Computed values

formula & symmetry & system & theory & remark & result \\
\hline
copper (Cu) & No. 225 & Ag_Cu–F_Cu defect pair, separated by 3.02 Å, their lattice sites by 3.57 Å, 4 host atoms adjacent to both, 108-site supercell & PBEsol on rescaled r²SCAN geometries & the same calculation in r2SCAN missed its lab check on indium's pairs in Cu and Ag & binding energy E$_{b}$ (positive values indicate an attractive interaction) 0.009 eV \\
single Mg adatom on a free-standing pristine 1T-HfS$_{2}$ monolayer & - & - & r²SCAN+rVV10 & this method missed its lab check; may not be converged & binding strength at the deepest site, measured from the isolated atom (positive if bound) 1.48 eV; E$_{TS}$ − E$_{free}$ atom for penetration through the sheet 2.59 eV; energy at the most stable site relative to bulk Mg 0.33 eV; energy of the penetration transition state referenced to bulk Mg 4.41 eV \\